DFT results

compound	system	theory	Co Hirshfeld charge [e]	Hirshfeld charge on each acetato ligand [e]	Hirshfeld spin on Co	Hirshfeld spin population on each acetato ligand
gaseous Co(OAc)3⁺	doublet, cation of: tris(acetato)cobalt	ωB97X-D3(BJ)	0.50	0.17	1.09	-0.03